Computed values

formula & system & method & 200 °C forward rate constant, log10(k/s⁻¹) & 300 °C forward rate constant, log10(k/s⁻¹) & 400 °C forward rate constant, log10(k/s⁻¹) & log10 of the backward rate constant in site⁻¹ s⁻¹ at 300 °C and unit coverages \\
\hline
CH$_3$CH$_2$OH(a) → CH$_3$CH$_2$O(a) + H(a) on the Ir(111) surface with a preadsorbed fluorine density of 11.6 atoms/nm² & 1.03 nm² cell & harmonic transition-state theory on RPBE//rev-vdW-DF2 & -0.1 & 2.3 & 3.9 & 6.6 \\